Simulation summary

| Compound | Case | Method | Remark | Energy change from the bare film (per O added as a peroxide, taking up O2, negative if favorable) [eV] |
|---|---|---|---|---|
| freestanding Hf$_{0.5}$Zr$_{0.5}$O$_2$ membrane with (101) faces and 8 cation layers, derived from the polar oIII polymorph (Pca2_1) | [001] polar axis, layer-by-layer Hf/Zr ordering, peroxide-type O adsorption on both faces (1 added O per face per 37 Å²) | one-shot HSE06 on r2SCAN+rVV10 orbitals and geometries | not checked against measurements; includes the effect of the field from its faces' net charge; the bare film is only metastable; it may have no barrier to the lower form; only metastable | -0.173 |